First-principles data

TiFe$_4$Ir [F$\bar{4}$3m, #216], +2.4% [001] uniaxial strain by rVV10 -> mean density of states in a window of roughly ±0.2 eV centred on E$_F$ 1.215 states/eV per atom, spin polarization near the Fermi level -24.10 %, largest single-site spin moment (m$_{max}$) 1.865 μ_B, magnetocrystalline anisotropy energy (MAE, easy axis positive) -0.035 meV per atom, magnetocrystalline anisotropy energy density (positive for an easy axis) -0.435 MJ/m³, orbital magnetic moment of the most magnetic element 0.095 μ_B
CrMoPAs$_3$ [Cm, #8] by PBEsol -> mean density of states in a window of roughly ±0.2 eV centred on E$_F$ 0.339 states/eV per atom
Nb$_3$TiGe$_2$Sn$_2$ [P3m1, #156] by HISS -> mean density of states in a window of roughly ±0.2 eV centred on E$_F$ 0.369 states/eV per atom
Cu4GeSb3 [Pm-3m] by LDA (remark: doubtful) -> mean density of states in a window of roughly ±0.2 eV centred on E$_F$ 0.451 states/eV per atom
SrAgAl3Ga3 [P4mm], -1.5% biaxial strain in the (100) plane, other dimensions held by r2SCAN -> mean density of states in a window of roughly ±0.2 eV centred on E$_F$ 0.223 states/eV per atom, E(ε) − E(0) 4.811 meV per atom, average in-plane stress (σ$_{xx}$ + σ$_{yy}$)/2 (tensile > 0) -2.647 GPa
Pb$_2$GeSi [R3m, #160] by BEEF-vdW -> mean density of states in a window of roughly ±0.2 eV centred on E$_F$ 0.226 states/eV per atom
VGe$_2$ [P6$_2$22, #180] by rMS-RPBEl -> mean density of states in a window of roughly ±0.2 eV centred on E$_F$ 0.618 states/eV per atom
Zr$_3$Ir$_2$Cu [P4/mmm, #123], at the lattice parameters of Zr$_3$Co$_2$Cu by PBEsol -> mean density of states in a window of roughly ±0.2 eV centred on E$_F$ 0.717 states/eV per atom